When AlMeCl2 adsorbed on β-Si3N4(0001) with 6.0 NH2 and 6.0 NH per nm² (non-dissociative adsorption, θ = 0.67 nm⁻²) is calculated with HSE06-D3//r2SCAN+rVV10 (remark: not checked against measurements; counts from the monomer, though the vapour can be largely dimers), the binding energy to the surface (negative if bound) is -2.22 eV.
When reacted SiH(NMe2)3 (split into C4H13N2Si (on Al and N) and C2H6N (on Al)) on clean AlN(10-10) slab (surface concentration Γ = 1.08 nm⁻²) is calculated with r2SCAN on r2SCAN+rVV10 geometries (remark: other products may be lower), the ΔE_vac (adsorbate-covered minus adsorbate-free surface) is -0.83 eV.
When a C atom (bonded to 3 H and Si; one of 3 alike) of intact adsorbed SiMe3(OMe) on dried amorphous SiO2 substrate with exposed, strained silicon sites and 1.4 × 10¹⁴ free OH groups per cm² (surface concentration Γ = 0.69 nm⁻²) is calculated with HSE06 ΔSCF on r2SCAN+rVV10 geometries (remark: its lab check passed, but had no case like this; one small patch, and a learned potential made the glass; the surface is metastable, as it has a lower form), the C 1s binding energy (referenced to the vacuum level of the adsorbate-free surface, calibrated to one measured line) is 290.70 eV.
When CH3CH2CH2(a) → CH3CH2CH(a) + H(a) on the Ir(111) facet is calculated with RPBE//rev-vdW-DF2, the activation energy (Ea) relative to the adsorbed reactant state is 0.31 eV.
When an O vacancy in amorphous In-Ga-Zn oxide (In:Ga:Zn = 2:3:1) (32 sampled sites that can trap electrons, Fermi level at the conduction band minimum) is calculated with DD-PBE0 (remark: a learned potential made the glass; not checked against measurements), the proportion of sites with equilibrium charge state 0 is 84 % and the proportion of sites with equilibrium charge state +2 is 16 %.
When wurtzite GaN with Gd on 8.33% of the cation sites ((0001) film at +1% biaxial strain, one quasi-random Ga44Gd4N48 cell, single domain) is calculated with DFT-PBEsol (remark: the same calculation in r2SCAN+rVV10 missed its lab check), the effective d33 of a film clamped by its substrate, along the film normal is 3.95 pm/V.
When the exit-channel complex of the gas-phase Al(CH3)3 + Si(OH)(OSiH3)3 → Al(CH3)2(OH) + Si(CH3)(OSiH3)3 reaction (singlet; second reactant: a molecular model of a lone silanol; surface modeled: silica) is calculated with PBE0-D3(BJ)//ωB97X-D3(BJ) (remark: not checked against measurements), the 298 K enthalpy referenced to the isolated reactants is -125.4 kJ mol⁻¹.
When the Σ39 (111) twist grain boundary in fcc Rh is calculated with DFT-PBEsol (remark: the same calculation in r2SCAN missed its lab check), the GBE (grain boundary energy) is 0.728 J/m².
We ran scalar-relativistic ωB97M-V on the Fe + I system (two neutral atoms in free space) (lowest-energy state found, separate α and β spatial orbitals) (remark: unlike r2SCAN's) and found that its net unpaired electron count at an internuclear distance of 1.2 Å is 1.
We ran optB88-vdW//r2SCAN+rVV10 on the reaction MoCp2H2 → MoH(C5H5)2* + H* (MoCp2H2 = bis(cyclopentadienyl)dihydridomolybdenum) at a full inhibitor layer of bis(dimethylamino)dimethylsilane (bound by SiMe2(NMe2)2 → SiC4H12N* + C2H6N*; 1.3 per nm²) on clean (110) surface of tungsten (supercell area of 1.48 nm²) (remark: not checked against measurements; the inhibitors move aside, over an unknown barrier) and found that its adsorbed-product state energy with respect to the isolated reactants is 0.89 eV.
When 4H-SiC (P63mc) with In on 2.78% of the Si sites (1.3×10²¹ cm⁻³) (periodic array of neutral dopants, site beside 4 C (hexagonal), at the undoped r2SCAN lattice, site symmetry 3m, no spin-orbit coupling) is calculated with TASK on r2SCAN geometries (remark: not checked against measurements; another form is close in energy, and other methods may prefer it; its carriers are neither clearly free nor bound; the valence band edge is ill-defined), the energy shift on doping of the lowest component of the split valence band maximum in the minority-spin channel is -0.227 eV, the spectral weight of the lowest minority-spin level formed by the splitting of the top of the valence band is 53 %, the change in energy with doping of the next-to-lowest level split from the top of the valence band, for minority spin is 0.396 eV and the spectral weight of the next-to-lowest minority-spin level formed by the splitting of the top of the valence band is 43 %.
We ran ωB97M-V//ωB97X-D3(BJ) on a ligand-exchange intermediate for CoCl2(g) + BH3(g) → CoHCl(g) + BH2Cl(g) (quartet, with both the old and the new bonds) (remark: not checked against measurements) and found that its 298 K enthalpy referenced to the isolated reactants is -107.5 kJ mol⁻¹.
We ran DFT-HSE06 on a Si dangling bond (backed by three C) with added F near the interface of SiO2 on the polar faces of 4H-SiC (0.8 Å into the 4H-SiC from interface 1, the Si face, (0001), of 4H-SiC against SiO2) (remark: one site in one model; the site was built around H, so may be tight; a lower structure may be missing; not checked against measurements) and found that its binding energy (positive if bound) relative to interstitial F 7.3 Å into the 4H-SiC (Fermi level at the VBM of 4H-SiC) is 3.91 eV, its binding energy (positive if bound) relative to interstitial F 7.3 Å into the 4H-SiC (Fermi level at mid-gap of 4H-SiC) is 6.11 eV and its binding energy (positive if bound) relative to interstitial F 7.3 Å into the 4H-SiC (Fermi level at the CBM of 4H-SiC) is 4.61 eV.
When the reaction C3H9OSi* + H* → C3H10OSi at a full inhibitor layer of (dimethylamino)trimethylsilane (bound by SiMe3(NMe2) + H* → SiC3H9* + C2H7N; 3.4 per nm²) on amorphous InGaZnO4 with 6.9 OH per 100 Å² of surface (supercell area of 1.16 nm²) is calculated with transition-state theory on r2SCAN+rVV10 (remark: this method missed its lab check on layers' densities and losses; one patch of a glass that a learned potential made; the slab has a lower form), the −kB d ln k_des/d(1/T) of the gaseous product at 250 °C is 1.38 eV, the lg(A/s⁻¹), desorption of the gaseous product, T = 250 °C is 18.0 and the log10 of the rate coefficient for desorption of the gaseous product in s⁻¹ at 250 °C is 4.7.
When SiC (silicon carbide) (space group F-43m, #216) (shear plane (111), shear direction [11-2], remaining stresses zero) is calculated with RPBE, the true (Cauchy) shear stress when sheared by 42% is 27.8 GPa, the true (Cauchy) shear stress when sheared by 45.5% is 27.9 GPa and the true (Cauchy) shear stress when sheared by 49% is 27.3 GPa.
We ran PBEsol on rescaled r2SCAN geometries on a free-standing 2.99 nm thick (100) film of Al (space group Fm-3m) (15 atomic layers, 300 K, current along [001]) (remark: not checked against measurements) and found that its conductance per unit width in the ballistic limit (Fermi energy shifted by -0.2 eV) is 53.0 G₀/nm, its conductance per unit width in the ballistic limit (Fermi energy shifted by -0.1 eV) is 53.7 G₀/nm, its conductance per unit width in the ballistic limit (Fermi energy shifted by +0.1 eV) is 55.5 G₀/nm and its conductance per unit width in the ballistic limit (Fermi energy shifted by +0.2 eV) is 56.9 G₀/nm.
We ran LDA on PBEsol geometries on randomly placed Si atoms on Mo sites in Mo (space group Im-3m) (12.0 per 100 lattice sites) and found that its Fermi-level DOS per atom is 0.58 states/(eV atom).
When the ruthenium growth reaction RuO4(gas) + 4/5 Si2H6(gas) → Ru(solid) + 8/5 SiO(gas) + 12/5 H2O(gas) is calculated with optB88-vdW//rev-vdW-DF2 (remark: this method missed its lab check, putting depositions too far uphill), the electronic energy change of the reaction, ΔE is -4.23 eV, the ΔG at 200 °C with each gas at 1 bar is -5.48 eV, the ΔG at 300 °C with each gas at 1 bar is -5.80 eV and the ΔG at 400 °C with each gas at 1 bar is -6.12 eV.
We ran optB88-vdW//r2SCAN+rVV10 on bis(ethylbenzene)molybdenum adsorbed on a full inhibitor layer of acetic acid (bound by AcOH → C2H3O2* + ½ H2; 5.6 per nm²), less one molecule per cell, on TiN (100), bare (supercell area of 1.78 nm²) (remark: not checked against measurements) and found that its energy of molecular adsorption, with negative values meaning bound is -1.29 eV.
We ran ωB97M-V/SMD//B3LYP-D4 with no outer waters and a literature proton hydration energy on the loss of H⁺ from [Ge(C6H5O7)(OH)2(H2O)]⁻ to give [Ge(C6H4O7)(OH)2(H2O)]²⁻ in aqueous solution (ligand, in any protonation state: citrate) (remark: this method missed its lab check; the method's mean absolute error on like measurements is 4.1 log units) and found that its pK_a at 25 °C is 4.8 and its standard Gibbs energy of reaction (ΔrG°) at 25 °C is 27.6 kJ mol⁻¹.
When Ru(CO)5 surface species on a RuAl(100) slab with aluminum termination is calculated with RPBE//rev-vdW-DF2 (remark: the same calculation in rev-vdW-DF2 missed its lab check), the ΔE_ads (negative for stable adsorption) is -0.41 eV and the formation energy w.r.t. Ru(s) + CH4(g) + H2O(g) + H2(g) is 10.01 eV.
When the Al + Cs system (two neutral atoms in free space) (lowest-lying state found, measured from the free-atom dissociation limit) is calculated with scalar-relativistic LDA (remark: not checked against measurements), the interatomic potential energy U(r) at r = 2 Å is 4.098 eV, the interatomic potential energy U(r) at r = 2.2 Å is 1.748 eV, the interatomic potential energy U(r) at r = 2.4 Å is 0.482 eV, the interatomic potential energy U(r) at r = 2.6 Å is -0.195 eV and the interatomic potential energy U(r) at r = 2.8 Å is -0.529 eV.
We ran HSE06 ΔSCF on r2SCAN geometries on a Ga atom (neighbours O at 1.89, 1.93, 1.95, 2.07 and 2.31 Å; H at 1.70 Å; nearest metal In at 3.21 Å; 1.7 Å from the defect) at interstitial H (charge -1; as H on metal; nearest metals Ga at 1.7 Å, In at 2.0 Å, Ga at 2.7 Å, In at 3.3 Å and In at 3.3 Å) in amorphous In-Ga oxide (In:Ga = 1:1) (remark: not checked against measurements; a learned potential made the glass; usually not the lowest form at this charge; without the cell's charged background, about 0.2 eV higher per unit of positive charge) and found that its XPS chemical shift ΔEb of the Ga 2p level relative to its mean in the defect-free film is -0.40 eV.
We ran DFT (LDA) on Sc-substituted wurtzite GaN (25% of all cation sites) with substitution limited to every second c-plane cation layer (no applied stress or strain, modeled with a Ga36Sc12N48 cell) (remark: the same calculation in r2SCAN+rVV10 missed its lab check) and found that its εxx^∞ (x ⊥ c) is 6.13 and its ε∞,∥ is 6.17.
When the gas-phase ion-pair formation e⁻ + ZrCpCl → ZrCl⁺ + Cp⁻ + e⁻ is calculated with r2SCAN-D4//ωB97X-D3(BJ) (remark: not checked against measurements), the reaction threshold energy from thermochemistry at 0 K is 9.73 eV.
When a surface Hf atom (bonded to 6 O, and to I of the adsorbate; 1.8 Å below the adsorbate-free surface's top heavy atom; one of 3 alike) beside reacted HfI4 (split into HfI3 (on Hf and O) and I (on Hf)) on hydroxylated (-111) surface of monoclinic HfO2 with 2.3 terminal and 2.3 bridging OH groups per nm² (surface concentration Γ = 0.76 nm⁻²) is calculated with r2SCAN ΔSCF on r2SCAN+rVV10 geometries (remark: its lab check passed, but had no case like this; its calibration, in a metal, may not carry over; other products may be lower; less sure for a transition metal in a compound), the Hf 4f7/2 binding energy (referenced to the vacuum level of the adsorbate-free surface, calibrated to one measured line) is 21.40 eV.
When P21/c-phase HfO2 with 75% Zr on cation sites, the dopants filling adjacent cation planes in turn, with the plane normal along the polar phase's b axis (no applied stress or strain, modeled with a Zr24Hf8O64 cell) is calculated with DFT (LDA), the average low-frequency dielectric constant at constant strain is 19.0, the smallest principal static relative permittivity, strain-clamped is 15.5, the middle eigenvalue of the static dielectric tensor at fixed strain is 19.7 and the largest principal low-frequency dielectric constant, clamped (fixed strain) is 21.7.
We ran DFT-PBEsol on the point defect Te_Sb in GaSb (gallium antimonide) (charge state +1) and found that its tellurium–gallium distance for the 4 closest gallium neighbors is 2.75 Å.
We ran PBE0-D3(BJ)//ωB97X-D3(BJ) on the gas-phase dissociative ionization e⁻ + IrO(OH) → Ir(OH) + O⁺ + 2 e⁻ (remark: not checked against measurements; includes a large, rough spin-orbit shift) and found that its reaction threshold energy from thermochemistry at 0 K is 19.49 eV.
We ran transition-state theory on rev-vdW-DF2//r2SCAN+rVV10 on the reaction BuSH → SBu* + H* (by S-H scission, opening one of the surface's Si-Si bonds; BuSH = butanethiol) on Cl-passivated Si(100)-2×1 with each dimer atom bonded to one Cl (surface cell area 1.18 nm², p = 10 Pa) (remark: this method missed its lab check on sticking probabilities; with estimated vibrations) and found that its log10(k/s⁻¹) from the adsorbed state at 250 °C is -2.3.
We ran RPBE + defect scattering theory on interstitial Al in RhAl (space group Pm-3m) (remark: not checked against measurements; a host atom left its site as it relaxed) and found that its dilute-limit defect resistivity per at.% is 27.4 μΩ cm per at.%.
We ran DFT-r2SCAN on Al8Mo3 (space group C2/m, #12) (remark: not checked against measurements; it has a gap in HSE06, so may be no metal) and found that its electron-phonon mass enhancement parameter λ is 0.0701, its λtr,xx (along a) is 0.0578, its yy component of the transport electron-phonon coupling constant λtr (along b) is 0.0577, its λtr,zz is 0.0555 and its ω_log is 29.1 meV.